* lanthanum tin oxide La$_4$Sn$_2$O [I4/mmm], (100) surface plane, 12.1-Å-thick slab: MACE-MPA-0 (machine-learned potential) specific surface energy 0.7 J m⁻²
* LaPb [I41/amd], (001) surface, 11.0 Å film: HSE12 (remark: doubtful: it includes the strain energy of another functional's geometry) specific surface energy 0.5 J m⁻²